With HISS, we obtain for TiCoNiAl (P4222) a calculated band gap of 0.00 eV.